[PBEsol on rescaled r²SCAN geometries] tantalum silicide (TaSi2) (space group P6_222, no. 180), C at an interstitial site, under 1 bar each of CH4 and H2, if no compound forms (remark: not checked against measurements): log10 of the solubility in C atoms per host atom (100 °C) = -54.2, log10 of the solubility in C atoms per host atom (400 °C) = -27.9, log10 of the solubility in C atoms per host atom (800 °C) = -15.4
[PBEsol on rescaled r²SCAN geometries] tungsten nitride (WN) (space group Pm-3m, no. 221), C at an interstitial site, under 1 bar each of CH4 and H2, if no compound forms (remark: not checked against measurements): log10 of the solubility in C atoms per host atom (100 °C) = -10.5, log10 of the solubility in C atoms per host atom (400 °C) = -3.9